Computed values

Within PBEsol ΔSCF on r2SCAN+rVV10 geometries, an S atom (bonded to H and C, and to Al of the surface; donating an H bond to F) of intact adsorbed EtSH on AlN(0001), with three F for every four top Al atoms (coverage 1.00 per nm²) (remark: its lab check passed, but had no case like this; the slab has an unscreened polarization field; the slab's own field lowers the top's lines by roughly 0.55 eV against the substrate's; a bond of the surface opens) is found to have a core-level S 2p3/2 binding energy (from the vacuum level of the adsorbate-free surface, calibrated to one measured line) of 169.89 eV.

An O atom (bonded to 4 In; 2.59 Å from the defect) at interstitial H (charge -1; as a hydroxyl; nearest metals In at 2.5 Å, In at 2.6 Å, In at 2.7 Å, In at 2.9 Å and In at 3.0 Å) in amorphous In2O3 was studied in HSE06 on r2SCAN geometries (remark: such values missed their lab check; a learned potential made the glass; it may ionize in a larger cell; metals trap two of the electrons, and in HSE06 such forms are almost never as stable as charge +1; the sign means little, as η is near 1), where its quadrupole coupling C_Q of ¹⁷O equals 1.11 MHz.

the gas-phase addition MoO2Cl2 + HBr → MoO(OH)BrCl2 was studied in CCSD(T)//ωB97X-D3(BJ) (remark: not checked against measurements; its basis overbinds saddles with such heavy atoms, so the barrier is probably too low), where its activation enthalpy at 298 K (from separated reactants, singlet path) equals 62.4 kJ/mol.

A Br atom (in BrH2Si; bonded to Si, and to Cu of the surface) of reacted SiH2Br2 (split into BrH2Si (on Cu) and Br (on Cu)) on clean Cu(111) surface (areal coverage of 1.14 per square nanometer) was studied in RPBE ΔSCF on r2SCAN+rVV10 geometries (remark: its lab check passed, but had no case like this; other products may be lower), where its core-level Br 3d5/2 binding energy (from the Fermi level, calibrated to one measured line) equals 69.16 eV.